Calculated properties

| Crystal | Symmetry | Theory | Colour CIELAB (L*) | Colour CIELAB (a*) | Colour CIELAB (b*) | Colour CIELAB (C*) |
|---|---|---|---|---|---|---|
| Sc6Sb3As2Se | C2/m | r2SCAN | 69 | 1 | -4 | 4 |
| ZrNbTc2 | P4/mmm | r2SCAN | 80 | -3 | -2 | 3 |